- ZrCuGe2 (P4/nmm): DFT (r2SCAN) net moment 0.00 μB/atom
- tetragonal CuGa5S8 (copper gallium sulfide) (P-42m): DFT (r2SCAN) energy of formation -0.78 eV/atom
- hexagonal Dy6TlSi2 (dysprosium thallium silicide) (P-62m): DFT (r2SCAN) (remark: 4f moments left out) net moment 0.55 μB/atom
- TaMo2B2 (P4/mbm): DFT (r2SCAN) energy of formation -0.50 eV/atom
- rhombohedral CsBaBr3 (cesium barium bromide) (R3c), (12-32) surface: r²SCAN+rVV10 surface energy 0.28 J/m2
- monoclinic LaGaTe2 (lanthanum gallium telluride) (P2_1/m): hybrid DFT (HSE06) calculated band gap 1.52 eV
- hexagonal Sc4InN3 (scandium indium nitride) (P6_3/mmc): DFT (r2SCAN) redness a* less yellowness b* -11.3
- tetragonal Na2HgGeO4 (I-4): DFT (r2SCAN) volume 14.8 Å³/atom
- orthorhombic BaBiO(BO3) (Pnma), element: O, site: O2: BSE on r²SCAN depth of the O K edge's first peak under the conduction band by the Bethe-Salpeter equation 1.4 eV, linear dichroism of the O K edge 5.60 Mb
- Ba2GdCu3O6 (P4/mmm): r²SCAN+U free path beyond which half of the heat is carried at 300 K by the Boltzmann equation in r2SCAN+U 13.9 nm, share of the heat-carrying phonons' scattering that is by four-phonon collisions at 300 K by the Boltzmann equation in r2SCAN+U 8.9 %
- hexagonal Zr5Sn3O (zirconium tin oxide) (P6_3/mcm): DFT (r2SCAN) phonon-limited resistivity at 300 K 73.7 μΩ cm
- orthorhombic intermetallic Sr2In3 (Fdd2): G0W0 from r²SCAN lifetime of electrons at 2 eV by G0W0 6.3 fs, inelastic mean free path of electrons at 2 eV by G0W0 2.3 nm, inelastic mean free path of electrons at 5 eV by G0W0 0.5 nm, lifetime of holes at 2 eV by G0W0 2.2 fs, inelastic mean free path of holes at 2 eV by G0W0 0.8 nm